* MnAsSe₄ (C2/m): rVV10 formation energy per atom -0.22 eV per atom
* Mo4CoGaS8 (F-43m): PET-OMat-S (machine-learned potential) formation energy per atom -0.71 eV per atom
* ordered ZnSe₀.₂₅Te₀.₇₅ (Cm): DFT (PBEsol) formation energy per atom -0.44 eV per atom
* MgSc₂Si₂ (P4/mbm): PET-OMat-S (machine-learned potential) formation energy per atom -0.66 eV per atom